Computed values

[r²SCAN] Cu12GeSi3 in P4/mmm: reflectance at 450 nm = 49 %, reflectance at 550 nm = 77 %, reflectance at 633 nm = 84 %, reflectance at 650 nm = 84 %
[r²SCAN] Ga2GeO5 in Pnnm: density of states effective mass for electrons = 0.32 m_0, effective density of states at the conduction band edge at room temperature = 4.5e+18 cm⁻³, energy difference between the first and second conduction bands = 2.66 eV, effective mass (holes) = 5.4 m_0, hole density-of-states effective mass = 6.1 m_0, effective valence band density of states (300 K) = 3.8e+20 cm⁻³